DFT results

[Hf(NO3)(OH)(H2O)5]²⁺(aq) (dodecahedral, singlet, ligand bound by 2 O; ligand, in any protonation state: nitrate) was studied in B3LYP-D4/C-PCM with no outer waters, where its shortest Hf–O bond distance to the ligand equals 2.272 angstrom, its longest bond length from Hf to the ligand's O equals 2.358 Å, its Hf–OH distance equals 1.974 angstrom, its minimum Hf–O(H2O) bond distance equals 2.217 angstrom and its longest Hf–OH2 bond length equals 2.309 angstrom.
Within B3LYP-D4/C-PCM with no outer waters, [Hf(HO2)2(O2)(OH)2]²⁻ in aqueous solution (distorted pentagonal bipyramidal, singlet, ligand bound by 4 O and 1 OH, protonated at O and coordinated O; ligand, in any protonation state: peroxide) is found to have a shortest Hf–O bond distance to the ligand of 2.067 angstrom, a longest bond length from Hf to the ligand's O of 2.159 Å, a bond length from Hf to the ligand's OH of 2.419 Å, a shortest Hf–OH bond length of 2.070 angstrom and a longest Hf–O(hydroxo) distance of 2.125 angstrom.